Calculated properties

crystal  symmetry  case  method  result
Cd3ZnS2Te2  P3m1  -  SevenNet-0 (machine-learned potential)  arithmetic mean of the Voigt and Reuss shear moduli 11.44 GPa; Young's modulus (Voigt–Reuss–Hill average) 31.39 GPa; second-order elastic constant C11 56.60 GPa; second-order elastic constant C12 33.72 GPa; second-order elastic constant C13 30.10 GPa; second-order elastic constant C33 66.31 GPa
WV2C  Cmcm  +2% uniaxial strain along [100]  AM05  calculated band-gap energy 0.00 eV
Sc2AsTe  R-3m  +1% uniaxial strain along [11-20]  r²SCAN+SOC  density of electronic states g(E) within roughly 0.2 eV on either side of the Fermi level 0.474 states/eV per atom; average electron speed at the Fermi level 4.596 10⁵ m/s
LaIrSbO₆  P312  -3% biaxial strain in the (0001) plane  PBEsol+SOC  density of electronic states g(E) within roughly 0.2 eV on either side of the Fermi level 0.428 states/eV per atom; max. atomic spin moment ms 0.225 μ_B; magnitude of the largest atomic orbital magnetic moment 0.289 μ_B
Pd₆MnNiS₈  P2/m  +0.5% uniaxial strain along [100]  PET-OMat-S (machine-learned potential)  volume per atom 17.4 Å³ per atom
CuV₂O₆ (copper metavanadate)  P1̄  +1% uniaxial strain along [001]  PBEsol  total magnetic moment per atom 0.11 μ_B/atom
SbGaN2  R-3m  -  PBEsol  softest optical mode frequency at q = 0 (negative if unstable) -205.0 cm⁻¹
BaMgNH  P6₃mc  -  PET-MAD-S 1.6 (machine-learned potential)  arithmetic mean of the Voigt and Reuss shear moduli 35.10 GPa; Young's modulus (Voigt–Reuss–Hill average) 85.68 GPa; second-order elastic constant C11 98.57 GPa; second-order elastic constant C12 32.38 GPa; second-order elastic constant C13 30.29 GPa; second-order elastic constant C33 79.57 GPa